Calculated properties

SrLaFeSnO6 (P21) was studied in r2SCAN+U, for one domain at 0 K, where its magnitude of the longitudinal piezoelectric coefficient d_33 along c equals 0.0 pC/N.

Within r²SCAN, Zr2N2Po (P63/mmc) is found to have an atomic volume of 17.4 Å3/atom.

CaSn2O5 (Pbam) was studied in r²SCAN, where its bulk modulus B equals 113 GPa.

SrCaMn(PO4)2 (P-1) was studied in r2SCAN+U (remark: without scattering by spins), where its lattice thermal conductivity along the a axis at 300 K from the Boltzmann transport equation with r2SCAN+U equals 1.67 W/mK, its lattice thermal conductivity along the b axis at 300 K (BTE, r2SCAN+U) equals 1.82 W/mK, its κ_L along c at 300 K (r2SCAN+U, phonon BTE) equals 1.70 W/mK, its maximum directional κ_L at 300 K from the r2SCAN+U phonon Boltzmann transport equation equals 2.00 W/mK and its average lattice thermal conductivity of the isotopically pure crystal at 300 K (BTE, r2SCAN+U) equals 1.78 W/mK.

NiAuSb4 (P2_1/c) was studied in G0W0 from r2SCAN, where its G0W0 electron lifetime at 2 eV equals 7.7 fs, its G0W0 electron inelastic scattering length at 2 eV equals 4.1 nm, its G0W0 electron inelastic scattering length at 5 eV equals 1.6 nm, its G0W0 quasiparticle lifetime of holes 2 eV below the Fermi level equals 8.7 fs and its hole IMFP at 2 eV (G0W0) equals 1.7 nm.

Within HSE06+MBD-FI (on r2SCAN+rVV10's structures), silicon monotelluride (Cmc2_1) (scheme: MBD-FI, parts: layers) is found to have an E_exf (HSE06+MBD-FI) of 16.2 meV/Å².

Within r2SCAN, for the best-conducting or the mean polarisation, dicobalt germanide (Pnma) (remark: above a zero of ε1 at 1.20 eV that is too damped to count) is found to have an E_pl of the lowest plasmon mode (best-conducting or average polarization) of 21.63 eV.

Within PBEsol, Y3Ni3Sb4 (I-43d) is found to have a modulus of elasticity in shear of 39 GPa and an E-modulus of 103 GPa.